{"formula": "freestanding (011)-oriented monoclinic Hf₀.₅Zr₀.₅O₂ (P21/c) thin film with a thickness of 8 cation layers", "case": "38 Å² in-plane cell with alternate Hf and Zr layers, 3 O replaced by 3 × 2 F at each of the two surfaces", "xc": "r²SCAN+rVV10", "remark": "not checked against measurements; the k-mesh can miss a band edge", "ionization energy of the surface with the higher vacuum level [eV]": 9.84, "ionisation potential referenced to the lower of the two faces' vacuum levels [eV]": 9.77, "χ (face with higher E_vac) [eV]": 5.26, "EA (lower-vacuum-level face) [eV]": 5.20, "calculated band gap Eg (counting any surface states) [eV]": 4.58}
{"formula": "a free-standing (101) film of 8 cation layers cut from polar orthorhombic (Pca21) ZrO2", "case": "polar axis c, at -3% biaxial strain, with 1 × (OH⁻ added on the positive face and H⁺ added on the negative face) per 35 Å² cell", "xc": "one-shot HSE06 on r²SCAN+rVV10 orbitals and geometries", "remark": "not checked against measurements; sensitive to the arrangement of H; the k-mesh can miss a band edge", "IP of the P+ surface [eV]": 6.80, "IE of the P⁻ face [eV]": 6.87, "depth of the conduction band minimum below the vacuum level of the positive polar face [eV]": 1.75, "Eea (negatively polarised face) [eV]": 1.83, "calculated band gap Eg (counting any surface states) [eV]": 5.04}
{"formula": "a free-standing (101) film of 5 cation layers cut from tetragonal (P42/nmc) HfO2", "case": "indexed on a 3.6 × 3.6 × 5.2 Å cell, with 4 × (O replaced by NH) on each face per 45 Å² cell", "xc": "r²SCAN+rVV10", "remark": "the same calculation in HSE06 missed its lab check; it may have no barrier to the lower form; sensitive to the arrangement of H; only metastable; the k-mesh can miss a band edge", "IP (bulk VBM, average of both sides) [eV]": 6.04}